Calculated properties

1. β-phase ZrF4(100) with a single added ZrF4 unit, reaction Zr(TMEDA)* + 4 F* → ZrF4(TMEDA)(g) (TMEDA = tetramethylethylenediamine) at the added Zr atom (originally bonded to 6 F), 1.54 nm² cell: HSE06-D3(BJ)//r²SCAN+rVV10 (remark: not checked against measurements) desorption energy (E_des) of the etch product 2.44 eV
2. MgCl2(10-14) slab, reaction Mg(PMe3)* + 2 Cl* → Mg vacancy + MgCl2(PMe3)(g) at a top Mg atom (originally bonded to 5 Cl), 1.56 nm² cell: rev-vdW-DF2//r²SCAN+rVV10 (remark: not checked against measurements) desorption energy (E_des) of the etch product 3.02 eV